Hf₃Mo₂C₂N₃ in R3m, under 5 GPa pressure
functional: HSE
electronic DOS in a window of about ±0.2 eV centered on the Fermi energy: 0.304 states/eV per atom

boron nitride in Fmm2, under +1.5% shear between [100] and [010]
functional: GFN1-xTB (tight binding)
remark: doubtful
harmonic mean of the directional hole effective masses: 1.359 mₑ